According to hybrid DFT (HSE06), tetragonal Y2FeAl4Ga2 (space group I4/mmm) (remark: doubtful) has a mixing enthalpy with respect to Fm-3m Y2FeGa6 and Fm-3m Y2FeAl6 of -0.953 meV atom⁻¹.